Simulation summary

Within r2SCAN, a (100) slab of orthorhombic ScAlGe (scandium aluminum germanide) in Cmcm (5.9 Å thin film) is found to have a surface energy of 1.4 J/m2. Within PET-OMAD-S (machine-learned potential), monoclinic intermetallic Au3Ag2In (001) in P2/m (12.8 Å thin film) (remark: doubtful) is found to have a surface energy of 0.9 J/m2. Within vdW-DF-C09, rhombohedral intermetallic Rh3Cu (11-20) in R-3m (13.3 Å thin film) (remark: doubtful: it includes the strain energy of another functional's geometry) is found to have a surface energy of 3.0 J/m2. Within PBEsol, trigonal Y3PSe2 (11-20) in P-3m1 (8.0 Å thin film) is found to have a surface energy of 1.2 J/m2. Within PET-OMat-S (machine-learned potential), hexagonal intermetallic Au3Ag (11-20) in P-6m2 (5.7 Å thin film) is found to have a surface energy of 0.8 J/m2. The (001) surface of Ni3In4 in C2/m (9.8 Å film) was studied in HSE06 (remark: doubtful: it includes the strain energy of another functional's geometry), where its surface energy equals 1.0 J/m2. Within PET-MAD-S 1.6 (machine-learned potential), monoclinic intermetallic SrCaAg (110) in C2/m (4.0 Å thin film) is found to have a surface energy of 0.7 J/m2. tetragonal intermetallic Ta8Pd (100) in I4/mmm (14.4 Å thin film) was studied in HSE06 (remark: doubtful: it includes the strain energy of another functional's geometry), where its surface energy equals 3.4 J/m2. stannite Cu2HgGeTe4 (100) in I-42m (6.1 Å thin film) was studied in PBEsol, where its surface energy equals 0.5 J/m2. tetragonal PdTl2Br2Cl4 (100) in I4/mmm (10.4 Å thin film) was studied in r2SCAN, where its surface energy equals 0.1 J/m2. A (110) slab of orthorhombic IrGaGe2 (iridium gallium germanide) in Cmcm (7.1 Å thin film) was studied in MACE-MPA-0 (machine-learned potential), where its surface energy equals 1.1 J/m2. A (10-10) slab of trigonal Ti2N (titanium nitride) in P-31m (11.8 Å thin film) was studied in HSE06 (remark: doubtful: it includes the strain energy of another functional's geometry), where its surface energy equals 2.4 J/m2.